HSE06 hybrid DFT run on In3Al2As4Sb(010) surface in #44, 8.5 Å thick film finished: mean distance to the nearest neighbour = 2.554 Å, distance between the film's outermost nuclei = 7.092 Å, shortest distance between two atoms = 2.432 Å
r2SCAN meta-GGA run on La2RhPtP2(11-20) surface in #187, 4.1 Å thick film finished: mean distance to the nearest neighbour = 2.501 Å, distance between the film's outermost nuclei = 2.446 Å, shortest distance between two atoms = 2.263 Å